According to HSE06, a pair made of an aluminum dopant on a hafnium site and a titanium dopant on a hafnium site (AlHf–TiHf) in ordered Hf0.5Zr0.5O2 (#7) (polar orthorhombic phase, Hf and Zr in alternate (001) planes, charge -2, spin 1/2, about C1 symmetry, nucleus: O with 2 Zr at 2.09 to 2.22 Å, 1 Al at 2.10 Å and 1 Ti at 2.12 Å, 2.12 Å from the atom with the most spin) has a smallest-magnitude principal value of the ¹⁷O hyperfine tensor of -1.79 MHz, a ¹⁷O principal hyperfine coupling constant (middle by magnitude) of 4.26 MHz, a largest-magnitude principal value of the ¹⁷O hyperfine tensor of 4.78 MHz and a core-polarization contribution to the ¹⁷O isotropic hyperfine coupling constant of 0.47 MHz.